pyrite-type PtN<sub>2</sub>, +1.6% biaxial strain in the (001) plane, other dimensions held
functional: PBEsol
remark: doubtful
mean electron mass: 0.62 m_e

Cu1 Nb1 Rh2 Ti1 (space group Ama2)
functional: HISS
density of states within about 0.4 eV of the Fermi level: 0.501 states/eV per atom

Cd1 Hg3 Mg2 O6 (space group C2/m)
functional: HSE06
remark: doubtful: it includes the strain energy of another functional's geometry
energy of formation: -1.2 eV/atom

Ga3 La2 Ni4 Zn1 (space group P-4m2)
functional: PBEsol
energy of formation: -0.5 eV/atom

ZrMoSi2C4 (space group P3m1), P3m1 order with 20% unlike pairs
functional: r²SCAN
energy relative to the P3m1 order with 40% unlike pairs: -88.60 meV/atom

S4 Sb1 Sr1 (space group P-1), -1.5% biaxial strain in the (001) plane
functional: r²SCAN
lattice constant a: 5.482 Å
lattice constant b: 6.882 Å
lattice constant c: 8.520 Å
density: 3.675 g/cm³
mean distance to the nearest neighbour: 2.422 Å
shortest distance from S to its first shell of neighbours: 2.076 Å

HfZrZn2Ga4 (space group I4/mmm), +1% biaxial strain in the (110) plane
functional: LAK
density of states within about 0.2 eV of the Fermi level: 0.226 states/eV per atom

Mo1 S3 Se1 W1, freestanding sheet, +2% uniaxial strain in its plane, at right angles to a shortest lattice vector, other dimensions held
functional: mTASK
hole mass (harmonic mean over directions): 1.837 m_e

C<sub>18</sub>H<sub>14</sub>O<sub>2</sub>Se<sub>2</sub> (space group P-1), +1.5% biaxial strain in the (010) plane
functional: HSE06+D3(BJ)
calculated smallest direct gap: 1.545 eV

As6 La5 Lu1 (space group C2/m)
functional: r²SCAN
energy of formation: -1.8 eV/atom

Co2 Cu2 Pd1 (space group C2/m), spins parallel
functional: PBEsol
largest spin moment on one atom: 1.646 μB
density of states within about 0.4 eV of the Fermi level: 0.878 states/eV per atom
spin polarisation near the Fermi level: -61.16 %

Ir3 Pt4 Rh1 Sc4 Zn4 (space group P-43m)
functional: SCAN+rVV10
volume: 15 Å³/atom